monoclinic BaPt2GeBi(010) surface (P21/m, no. 11), 9.3 Å thin film; PET-OMat-S (machine-learned potential); γ_surf: 0.53 J/m^2
monoclinic intermetallic Zr2CoGa(010) surface (P21/m, no. 11), 11.3 Å thin film; r2SCAN+rVV10 (remark: doubtful: it includes the strain energy of another functional's geometry); γ_surf: 2.11 J/m^2
hexagonal intermetallic Ti7Ni3(10-10) surface (P63mc, no. 186), 13.5 Å thin film; HSEsol (remark: doubtful: it includes the strain energy of another functional's geometry); γ_surf: 2.09 J/m^2
orthorhombic intermetallic NiYb(010) surface (Pnma, no. 62), 7.8 Å thin film; GGA-PBEsol (remark: doubtful); γ_surf: 1.38 J/m^2
Ti6C5 (C2/m), (110) surface, 13.1 Å film; PET-OMat-S (machine-learned potential); γ_surf: 2.51 J/m^2
tetragonal intermetallic Fe5Pt2Pd2Ni(110) surface (P4mm, no. 99), 5.6 Å thin film; r²SCAN; γ_surf: 2.12 J/m^2
monoclinic intermetallic Fe3Pt4Ni2(100) surface (C2/m, no. 12), 11.8 Å thin film; HSE (remark: doubtful: it includes the strain energy of another functional's geometry); γ_surf: 1.89 J/m^2
cubic intermetallic RuPdZnGa(110) surface (F-43m, no. 216), 4.2 Å thin film; GGA-PBEsol; γ_surf: 1.79 J/m^2